Computed values

Cs2CaBr2I2 (space group I4/mmm) was studied in HISS+SOC, where its calculated band gap equals 5.2 eV.